{"compound": "(101) face of alpha-cristobalite SiO₂ carrying 4.9 hydroxyls per square nanometre as single silanols", "system": "surface O atom (bonded to H and Si, and to Hf of the adsorbate; 0.2 Å below the adsorbate-free surface's top heavy atom) beside the adsorbed product of the step Ga-O-H* + HfCl4 → Ga-O-HfCl3* + HCl (earlier: GaMe3 binds at O-H and loses Me as CH4, then H2O replaces the grafted group's Me with OH, releasing CH4 (twice)), at a coverage of 0.61/nm²", "method": "r2SCAN on r2SCAN+rVV10 geometries", "remark": "the product may have lower forms", "Bader charge of O (ground state) [e]": -1.55, "Bader charge of O (with the core hole, counting its charge) [e]": -0.95}
{"compound": "monoclinic HfO₂", "system": "fluorine dopant on an oxygen site paired with an oxygen-site vacancy, charge state -1, at two O sites coordinated by 4 Hf at 2.14–2.25 Å and 3 Hf at 2.04–2.14 Å, respectively", "method": "DFT-r2SCAN", "Bader charge of O (mean over 2 atoms 3.9 Å from the defect's centre, the higher in value of 2 sorts there) [e]": -1.30, "Bader charge of O (one atom 4.3 Å from the defect's centre) [e]": -1.30, "Bader charge of O (one atom 4.5 Å from the defect's centre) [e]": -1.36, "Bader charge of Hf (one atom 4.8 Å from the defect's centre) [e]": 2.62}
{"compound": "α-Al₂O₃", "system": "silver dopant on an aluminum site, q = -2", "method": "DFT-r2SCAN", "Bader charge of O (mean over 3 atoms 2.1 Å from the defect's centre) [e]": -1.59, "Bader charge of O (mean over 3 atoms 2.5 Å from the defect's centre) [e]": -1.64, "Bader charge of Al (mean over 3 atoms 2.9 Å from the defect's centre) [e]": 2.51, "Bader charge of O (mean over 3 atoms 3.0 Å from the defect's centre) [e]": -1.68, "Bader charge of Al (mean over 3 atoms 3.0 Å from the defect's centre) [e]": 2.51, "Bader charge of O (one atom 4.2 Å from the defect's centre) [e]": -1.66}